Simulation summary

elemental silicon, complex formed by a substitutional selenium dopant and a substitutional selenium dopant, in the q = +2 charge state by r2SCAN (remark: such values missed their lab check; one k-point can split like atoms by about 0.3 eV; the frozen core may make Si's shifts 10 to 20% too large) => initial-state Si 2p core-level binding-energy shift relative to the perfect crystal, averaged over 5 atoms 3.1 Å from the defect center 1.27 eV, Si 2p binding energy shift relative to defect-free bulk in the initial-state approximation (single atom 3.2 Å from the defect centre) 1.27 eV, initial-state Si 2p core-level binding-energy shift relative to the perfect crystal, averaged over 4 atoms 4.0 Å from the defect center 0.64 eV, initial-state Si 2p core-level binding-energy shift relative to the perfect crystal, averaged over 6 atoms 5.0 Å from the defect center 0.44 eV